At the r²SCAN level, tetragonal BeZnCd2Se4 in P-42m shows an effective mass of electrons of 0.14 m_e. According to optB86b-vdW, trigonal PbGeTe3 in P-31m has an E_f of -0.13 eV/atom. At the TM level, cubic InGe in Fd-3m shows an electronic DOS in a window of about ±0.2 eV centered on the Fermi energy of 0.525 states/eV per atom. At the r²SCAN level, tetragonal CsCl2 in I4/mmm (under uniaxial strain of -0.5% in the [100] direction) shows a V/N of 39.4 Å3/atom. At the LDA level, rhombohedral BaIrF6 in R-3m shows an electronic DOS in a window of about ±0.2 eV centered on the Fermi energy of 0.922 states/eV per atom, a spin polarisation near the Fermi level of -93.49 % and a largest atomic spin magnetic moment of 0.630 μ_B. According to r²SCAN+D3(BJ), trigonal Pt3SSe3Te2 in P3m1 has a V/N of 22.1 Å3/atom. At the PBEsol level, tetragonal SrMgPtGe2 in I-4m2 (under biaxial strain of +2.25% in the (001) plane) shows an electronic DOS in a window of about ±0.2 eV centered on the Fermi energy of 0.364 states/eV per atom, a total energy per atom referenced to zero strain of 7.549 meV/atom and an avg. in-plane stress (+ = tension) of 2.479 GPa. At the SevenNet-0 (machine-learned potential) level, tetragonal In2SnTe in I-42d shows a bulk modulus of 37 GPa.